Computed values

Within HSE06@PBE, a freestanding sheet of triclinic MoTe₄Br (P-1, triclinic) (2L) is found to have an electron affinity of 3.75 eV.
the (11-20) ilmenite sodium antimonate surface (R-3, rhombohedral) (d_slab = 5.3 Å) was studied in optB88-vdW, where its electron affinity equals 4.65 eV.
the (010) orthorhombic Sc₄AlInN₆ surface (Cmmm, orthorhombic) (d_slab = 13.4 Å) was studied in RPBE, where its electron affinity equals 3.17 eV.
Within DFT (LDA), the (11-20) WZ indium arsenide surface (d_slab = 4.3 Å) is found to have an electron affinity of 3.82 eV. When InAs (F-43m) is measured, the electron affinity is 4.9 eV (300 K).
A sheet of 2H-PbI2 (P-3m1) (3 layers) was studied in PBE+D3(BJ), where its electron affinity equals 3.84 eV.
the (100) tetragonal Ga₄AlP₅ surface (I-4, tetragonal) (d_slab = 13.1 Å) was studied in DFT-PBE, where its electron affinity equals 3.45 eV.
Within DFT-PBEsol, the (10-10) trigonal Al₅GaN₆ surface (P31m, trigonal) (d_slab = 14.1 Å) is found to have an electron affinity of 2.95 eV.
Within HSE06@PBE, the (11-20) wurtzite aluminum nitride surface (P6₃mc, hexagonal) (d_slab = 7.8 Å) is found to have an electron affinity of 2.62 eV. In the lab, AlN (P63mc) shows an electron affinity of 1.9 eV.
Within DFT (LDA), a freestanding sheet of BiSb₃SeSTe₄ is found to have an electron affinity of 4.61 eV.
Within HSE06@PBE, the (010) surface of In3GaP4 (Cm) (6.1 Å film) is found to have an electron affinity of 4.07 eV.
the (110) CsCl-type cesium hydride surface (Pm-3m, cubic) (d_slab = 5.4 Å) was studied in DFT-PBEsol, where its electron affinity equals 0.66 eV.
the (11-20) trigonal BeZn₂SSe₂ surface (P3m1, trigonal) (d_slab = 9.5 Å) was studied in DFT-PBEsol, where its electron affinity equals 3.53 eV.
Within DFT (LDA), the (010) monoclinic SiGe surface (Cm, monoclinic) (7.9 Å layer with hydrogen surface passivation) is found to have an electron affinity of 3.25 eV.
the (100) orthorhombic Al₃PSb₂ surface (Imm2, orthorhombic) (d_slab = 10.5 Å) was studied in LAK, where its electron affinity equals 4.24 eV.
Within DFT (LDA), the (11-20) surface of MgBeO2 (P3m1) (13.5 Å film) is found to have an electron affinity of 2.07 eV.
Within HSE06@PBE, the (11-20) trigonal GaAlN₂ surface (P3m1, trigonal) (d_slab = 4.8 Å) is found to have an electron affinity of 3.60 eV.